Simulation summary

orthorhombic ZnSbF7 (#74)
functional: r2SCAN
static εr: 5.2

CuPS4 (C2/c)
functional: r2SCAN and r2SCAN+rVV10
static εr: 8.1

monoclinic Na2ZnSiO4 (#7)
functional: r2SCAN
static εr: 5.8

tetragonal Cu2ZnHfS4 (#121)
functional: r2SCAN
static εr: 10.1

hexagonal Zn4InGaO7 (#194)
functional: r2SCAN
static εr: 10.2

monoclinic Ba2CaIn2P4 (#12)
functional: r2SCAN and r2SCAN+rVV10
static εr: 20.4

monoclinic BiTeO4 (#5)
functional: r2SCAN
static εr: 39.2
experiment: BiTeO4 (phase not stated): static permittivity = 39 (ceramic, microwave frequency, sintered in oxygen)

CaCuN (P42/mmc)
functional: r2SCAN
static εr: 16.8

Ca2CuF8 (C2/m)
functional: r2SCAN and HSE06
static εr: 7.0

Tl2HgSnTe4 (I-42m)
functional: r2SCAN and r2SCAN+rVV10
static εr: 31.6

tetragonal La5AgS8 (#82)
functional: r2SCAN
static εr: 28.2

trigonal Sr3Ga3NbSi2O14 (#150)
functional: r2SCAN
static εr: 14.4
experiment: static permittivity = 12.4 (langasite type, single crystal, along a, 298 K)